Simulation summary

DFT (PBEsol) predicts that Ta<sub>2</sub>VO<sub>6</sub> (C2/m) (remark: without LO-TO splitting) has a highest zone-center phonon of 791 cm-1. HSEsol predicts that a film with its surfaces parallel to the (100) planes of Nb<sub>2</sub>In<sub>5</sub> (ca. 10 Å thick, outermost indium exchanged for gallium) has a calculated band gap of 0.0 eV. SevenNet-0 (machine-learned potential) predicts that PtPdTc2O8 (P-1, no. 2) has a volume of 11 Å³/atom. SevenNet-l3i5 (machine-learned potential) predicts that double perovskite Ca<sub>2</sub>AlTaO<sub>6</sub> has a shear modulus (Hill average) of 92.33 GPa, a Young's modulus (Hill average) of 236.2 GPa, a Poisson's ratio (Hill average) of 0.279, a longitudinal speed of sound in a polycrystal of 7.337 km/s, a transverse speed of sound in a polycrystal of 4.062 km/s and an elastic Debye temperature of 598.7 K. WC predicts that CuAuLi<sub>8</sub> (I4<sub>1</sub>/a) (remark: doubtful: it includes the strain energy of another functional's geometry) has a formation energy of -0.1 eV/atom. HSEsol predicts that β-Ga<sub>2</sub>Se<sub>3</sub> (Cc) has a calculated widest gap near the Fermi level of 1.995 eV and a calculated gap between filled and empty levels of 1.995 eV. As measured, it has a band gap of 1.98 eV (β, 300 K, indirect, optical absorption). DFT (r2SCAN) predicts that Cs3ScF6 (Fm-3m) has a volume of 22 Å³/atom. PET-OMat-S (machine-learned potential) gives Mn<sub>3</sub>CrAl<sub>4</sub>B<sub>4</sub> (Cm) a shear modulus (Hill average) of 44.94 GPa, a Young's modulus (Hill average) of 123.0 GPa, a highest zone-centre vibration of the computed cell of 917.5 cm⁻¹, an energy of mixing from MnAlB and CrAlB in the Cmmm structure of -1.847 meV/atom, a Poisson's ratio (Hill average) of 0.369 and a longitudinal speed of sound in a polycrystal of 6.898 km/s. DFT-LDA gives the (10-11) surface plane of Ba<sub>2</sub>SeH<sub>2</sub> (P-3m1) (17.3 Å slab) an electron affinity of 1.3 eV. hybrid DFT (HSE06) gives the (110) surface of WMoGe4 (P4/mmm) (9.3 Å film) a density of states within about 0.2 eV of the Fermi level of 0.441 states/eV per atom. r2SCAN+D3(BJ) predicts that a neutral Sr-site vacancy (V<sub>Sr</sub>) in SrCu<sub>3</sub>O<sub>4</sub> (Cmmm) (32-atom simulation cell) (remark: doubtful) has a calculated gap between filled and empty levels of 0.000 eV. MS1 gives C<sub>3</sub>N<sub>2</sub>H<sub>4</sub>I (C2/m) an electron effective mass of 2.00 m_e.